{"formula": "rutile lead(IV) oxide", "xc": "DFT (r2SCAN)", "relative energy of the fluorite structure [meV per atom]": 120}